{"compound": "ordered Ga0.2Al0.8As0.4Sb0.6", "space_group": "I-4m2", "method": "DFT (PBEsol)", "hole mass (harmonic mean over directions) [m_e]": 0.166, "shear modulus (Hill average) [GPa]": 32.34, "Young's modulus (Hill average) [GPa]": 82.08, "elastic constant C11 [GPa]": 108.6, "elastic constant C12 [GPa]": 24.73}